Simulation summary

r²SCAN predicts that Tl2Mn2VSe4 (C2/m, no. 12) has a largest spin moment within a sphere of 4.01 μB.
r²SCAN shifted to the HSE06 gap predicts that BaCO3 (R3m) has a refractive index at 589 nm (across c) of 1.74 and a refractive index at 589 nm (along c) of 1.57. Experimentally, BaCO3 (Pnma) has a refractive index of 1.6 (pigment). Experimentally, BaCO3 (witherite, Pnma) has a refractive index of 1.6 (powder, pigment, direction-averaged).
GW (G0W0 from r²SCAN) predicts that MgCdGe2P4 (I-4, no. 82) has a computed band gap of 2.2 eV.
r²SCAN+rVV10 shifted to the HSE06 gap gives WO(SO4)2 (P21/c, no. 14) an onset of direct absorption at 1 per μm of 5.51 eV, a computed onset above band gap of 0.05 eV, an onset of direct absorption at 10 per μm of 5.81 eV, a direct absorption at 589 nm of 0.00 per μm and an efficiency of an ideal solar cell 0.5 μm thick by direct absorption of 0.0 %.
r²SCAN gives La3Pd4Zn7 (C2/m, no. 12) an interband ε2 (0.5 eV) of 101, an interband ε2 (0.75 eV) of 62, an interband ε2 (1 eV) of 38, an interband ε2 (1.25 eV) of 29, an interband ε2 (1.5 eV) of 25 and an interband ε2 (2 eV) of 17.
r²SCAN+rVV10 predicts that TlAuSe (Pmma, no. 51) has a computed band gap of 0.2 eV.
r²SCAN predicts that Zr2AgZn (P4mm, no. 99) has a mean Bader basin volume (Zr) of 19.1 Å³, a mean Bader basin volume (Ag) of 21.2 Å³ and a mean Bader basin volume (Zn) of 17.1 Å³.
r²SCAN gives monoclinic TmO(OH) a volume of 10 Å³ per atom.
r²SCAN+rVV10 shifted to the HSE06 gap predicts that C11H16Cl2HgN4 (P-1, no. 2) has a refractive index at 589 nm (at 39° from c) of 1.70, a refractive index at 589 nm (at 39° from a) of 1.76 and a refractive index at 589 nm (at 54° from b) of 1.84.
r²SCAN+rVV10 predicts that C14H9F5N2O2 (P21, no. 4) has a distance to the next valence band of 0.00 eV.
r²SCAN + spin-orbit coupling predicts that Ac2MgN2I2 (I4/mmm) has a valence spin splitting of 0.00 meV, a valence spin splitting coefficient α of 0.00 eV Å, a conduction spin splitting of 0.00 meV and a conduction spin splitting coefficient α of 0.00 eV Å.
r²SCAN+U gives BiNi4O8 (R-3, no. 148) an electrons per atom (filled shells, O 2p) of 5.0 and a band centre from the Fermi level (filled shells, O 2p) of -3.37 eV.